When a shorted capacitor of polar (Pca21) Hf0.5Zr0.5O2 (001) between Mo(110) electrodes (8 cation planes thick, ordered alloy, bcc Mo strained to fit the film, single domain, polarization counted from cubic fluorite, with Sn in place of all the outermost cations at its top interface, polarized toward the top interface, planes counted from the interface that the polarization points away from) is calculated with r2SCAN+rVV10 (remark: not checked against measurements; an interface reacted), the mean Bader charge per cation in cation plane 1 is 2.45 e, the mean Bader charge per cation in cation plane 2 is 2.67 e, the mean Bader charge per cation in cation plane 3 is 2.67 e, the mean Bader charge per cation in cation plane 4 is 2.67 e, the mean Bader charge per cation in cation plane 5 is 2.67 e and the mean Bader charge per cation in cation plane 6 is 2.67 e.